DFT results

bcc W(100) surface with one Ru adatom per surface cell (in-plane cell area 161 Å²) was studied in LAK + Boltzmann transport (remark: the same calculation in r2SCAN missed its lab check; the bare face reconstructs in this cell), where its diffuse scattering fraction 1 - p (0 for specular scattering) equals 0.638, its (ρ − ρ<sub>bulk</sub>)·d per surface of a thick film equals 14.62 μΩ cm nm, its defect cross-section for diffuse scattering equals 44.4 Å² and its defect contribution to resistivity times film thickness, relative to the clean surface and normalized to 1 defect/nm² equals 10.18 μΩ cm nm.
Within r²SCAN+rVV10, individual Sb atom on a free-standing 1H-WS<sub>2</sub> monolayer in which O occupies one S site of the upper S plane (remark: this method missed its lab check) is found to have a binding strength at the deepest site, measured from the isolated atom (positive if bound) of 0.34 eV, a saddle-point energy for passing through, measured from the free-atom limit of 7.00 eV, an adsorption energy at the most stable site relative to bulk Sb, negative if more stable than the bulk of 2.45 eV, a formation energy of the pass-through transition state, referenced to bulk Sb of 9.79 eV, an energy change from an adatom on the pristine sheet to the most stable site of -0.11 eV and an energy of the penetration transition state referenced to the adatom on the pristine sheet of 7.24 eV.
MoI<sub>4</sub>(g) + 6 SiH<sub>3</sub>Cl(g) → MoSi<sub>2</sub>(s) + SiI<sub>4</sub>(g) + 3 SiCl<sub>2</sub>(g) + 9 H<sub>2</sub>(g) was studied in optB88-vdW//rev-vdW-DF2 (remark: this method missed its lab check, putting depositions too far uphill), where its E<sub>elec</sub>(products) − E<sub>elec</sub>(reactants) equals 1.12 eV, its ΔG<sub>rxn</sub> (200 °C, each gas at 1 bar) equals -2.35 eV, its ΔG<sub>rxn</sub> (300 °C, each gas at 1 bar) equals -2.98 eV and its ΔG<sub>rxn</sub> (400 °C, each gas at 1 bar) equals -3.63 eV.
Within PBEsol on r²SCAN geometries, Mo migration by the vacancy mechanism in TiN (space group Fm-3m) (on Ti's site, paired with a vacancy of Ti, rich limits set by the pure elements or spontaneous vacancies, ignoring other compounds) (remark: the same calculation in r2SCAN missed its lab check; diffusion in real samples may be far faster) is found to have a diffusion activation energy at the equilibrium vacancy concentration under Ti-rich conditions of 6.83 eV and a diffusion activation energy at the equilibrium vacancy concentration under N-rich conditions of 4.30 eV.
Within r2SCAN meta-GGA, an O atom (bonded to 3 In and 1 Ga at 1.97 to 2.20 Å) in low-density a-InGaZnO<sub>4</sub> model with ρ = 5.24 g·cm⁻³ (pristine, quenched model 1) (remark: such values missed their lab check; a learned potential made the glass) is found to have a nuclear quadrupole coupling constant C_Q of ¹⁷O of -3.14 MHz and a η (EFG) of 0.42.
A Si atom (bonded to 4 O at 1.60 to 1.63 Å; 2.5 Å into the amorphous SiO2 from the SiO2/Hf0.5Zr0.5O2 interface nearest the channel's upper face) in a stack of Hf0.5Zr0.5O2/SiO2 on Si(001) was studied in HSE06 ΔSCF (remark: atoms' shifts narrowly missed their lab check; one small model of the interface; the frozen core made Si's shifts 12% too large in test molecules; includes this model's interface dipole), where its Si 2p chemical shift from the average binding energy in the bulk-like region of the elemental Si equals 3.58 eV.
Within r²SCAN+rVV10, a surface Al atom (bonded to 3 O, and to C of the adsorbate; 0.2 Å above the adsorbate-free surface's top heavy atom) beside intact adsorbed GaEt3 on pristine α-Al<sub>2</sub>O<sub>3</sub>(0001) (areal coverage of 0.73 per square nanometer) (remark: at best metastable, as a reacted form is lower) is found to have a smallest bonded Al–O distance of 1.69 Å, a maximum bond distance r<sub>max</sub>(Al–O) of 1.72 Å and an Al–C bond length to the adsorbate of 2.35 Å.
Within r2SCAN meta-GGA, interstitial hydrogen close to the interface of m-HfO<sub>2</sub>(001) with amorphous SiO<sub>2</sub> (0.6 Å into the monoclinic HfO2 from interface 2, bonded to 1 O at charge +2, bonded to 1 Hf + 1 Si at charge -1, Fermi level at the VBM of monoclinic HfO2, against H2 molecules) (remark: one site in one model; not checked against measurements) is found to have a formation energy of the defect with charge q = +2 of -1.14 eV.